| crystal | space group | system | measured | method | remark | result |
|---|---|---|---|---|---|---|
| InGa2AlO6 | C2/c, No. 15 | Cu_i center | - | the study of a defect (r²SCAN, against HSE06's band edges) | - | defect formation energy at mid-gap under the most favorable growth conditions 1.55 eV; interstitial formation energy at mid-gap (elemental reference) 1.55 eV |
| PrAg3Te3 | R-3, No. 148 | - | - | r2SCAN meta-GGA | - | cell volume per atom 28.9 Å3/atom |
| Ta4N5 | I4/m, No. 87 | - | - | GGA-PBEsol | - | net magnetic moment μ 0.00 μB/atom |
| PrIrGe | Pnma, No. 62 | - | - | r2SCAN meta-GGA | - | mass per unit volume 11.14 g/cm^3; energy relative to the most stable decomposition products 25 meV/atom; density of states at the Fermi level 0.37 per eV per atom |
| Ni7Pt4 | P-1, No. 2 | (20-1) facet | - | r2SCAN meta-GGA | - | WF 4.92 eV |
| CsSbCl4 | P2/c | - | - | vdW-DF3-opt2 | - | ΔEf -1.45 eV/atom |
| YbAuSn | P-6m2, No. 187 | - | - | r²SCAN+rVV10 | - | net magnetic moment μ 0.00 μB/atom |
| Mg2HgTe3 | Cmc2_1, No. 36 | - | - | r²SCAN+rVV10 | - | cell volume per atom 33.8 Å3/atom |
| Tb4Ru3Cu | P4/mmm, No. 123 | - | - | r2SCAN meta-GGA | - | ΔEf -0.37 eV/atom |
| MnAl4 | I4/m, No. 87 | - | - | r2SCAN meta-GGA | - | net transport spin polarization along the majority-spin direction 0.00 %; min. plasma freq. over all directions 3.66 eV; largest principal value of the plasma frequency tensor 4.39 eV; product of bulk resistivity and electron mean free path 15.0 10⁻¹⁶ Ω m²; ρλ figure of merit along the optimum axis 12.1 10⁻¹⁶ Ω m²; (ρλ)_max (worst axis) 17.0 10⁻¹⁶ Ω m² |
| BiPdSe | P2_13, No. 198 | - | - | RPBE | on (100) | areal double-layer capacitance Cdl from DFT-RPBE 15.4 μF/cm²; RPBE potential of zero charge U_PZC -0.37 V |
| BaSrZrSnO6 | P4/nmm, No. 129 | - | - | HSE06 hybrid DFT | - | calculated energy gap 4.23 eV |
| VCr2C2 | Cmcm, No. 63 | treated as non-magnetic | - | r²SCAN+rVV10 | - | ΔEf -0.15 eV/atom |
| Ba3SrNb2O9 | P63/m | - | - | G0W0 from r²SCAN | - | G0W0 onset of fast impact ionisation for electrons 9.1 eV; G0W0 onset of fast hole-initiated impact ionisation 10.5 eV; G0W0 quasiparticle lifetime of electrons 15 eV above the conduction band minimum 1.08 fs; calculated G0W0 band gap used for the impact ionization rates 5.77 eV |
| Ag2CuGeSe4 | I-42m, No. 121 | (001) facet | - | r²SCAN+rVV10 | - | WF 5.18 eV |
| LuYO2(O2) | Cm, No. 8 | - | - | DD-r²SCANH with spin-orbit coupling | - | calculated energy gap 6.98 eV |
| HoNiGa2 | Cmcm | - | - | r2SCAN meta-GGA | - | ΔEf -0.70 eV/atom |
| Na3SmBr6 | R3, No. 146 | - | - | HSE06 hybrid DFT | 4f levels left out | calculated energy gap 5.53 eV |
| ZrTi2O6 | P1 | - | - | r²SCAN+U | - | cell volume per atom 10.9 Å3/atom |
| Cs3MnCl5 | I4/mcm, No. 140 | - | density 3.35 g/cm³ (Cs3CoCl5 type, directly measured) | r²SCAN+U+rVV10 | - | mass per unit volume 3.44 g/cm^3; energy relative to the most stable decomposition products 18 meV/atom |
| HgCdOSe | Pca2_1, No. 29 | - | - | r²SCAN+rVV10 | - | net magnetic moment μ 0.00 μB/atom |
| V6Si5 | Ibam | elements: metals | - | GGA-PBEsol | - | minimum site-exchange energy of two unlike atoms 2.76 eV |
| Y6Bi17CrO36 | P1, No. 1 | - | - | r2SCAN meta-GGA | - | modulus of elasticity in shear 28 GPa; Young's modulus (Y) 71 GPa |
| CdZnO2 | R-3m, No. 166 | - | - | r2SCAN meta-GGA | - | bulk modulus B0 168 GPa |
| monoclinic tridymite (silica) | Cc, No. 9 | C_i center | - | r2SCAN meta-GGA | with one O atom pushed out of its site, with the framework broken | Eb of one added C atom -4.36 eV |
| Y6OsO12 | R-3, No. 148 | - | - | r2SCAN meta-GGA | - | modulus of elasticity in shear 71 GPa; Young's modulus (Y) 184 GPa |
| Cd5Se4S | P3m1, No. 156 | - | - | r²SCAN with spin-orbit coupling | - | Rashba contribution to the spin texture at the conduction band edge (r2SCAN) 100 %; fraction of the CBM spin texture along a single axis (r2SCAN) 50 %; overall single-axis fraction of the CBM spin texture (r2SCAN) 50 %; valley splitting Δv of the valence band edge at the r²SCAN level 0.000 meV |
| zirconium tetrafluoride (ZrF4) | I4/mmm, No. 139 | (001) facet | - | r²SCAN+rVV10 | - | surface energy per unit area 0.32 J/m2 |
| Li4Zr3O8 | P2/c, No. 13 | - | - | HSE06 hybrid DFT | - | calculated energy gap 5.44 eV |
| Cu2MgGeSe4 | I-42m, No. 121 | - | - | HSE06+D3 | - | calculated lowest direct bandgap 1.44 eV; calculated band gap including spin-orbit coupling 1.36 eV; mass per unit volume 5.13 g/cm^3; energy relative to the most stable decomposition products 20 meV/atom |
| sodium stannite (Na2SnO2) | P-1, No. 2 | - | - | r²SCAN+rVV10 | - | mass per unit volume 4.15 g/cm^3; energy relative to the most stable decomposition products 53 meV/atom; cohesion energy 3.87 eV/atom |
| InTaF6 | Fm-3m, No. 225 | - | - | r²SCAN+rVV10 | - | ΔEf -3.09 eV/atom |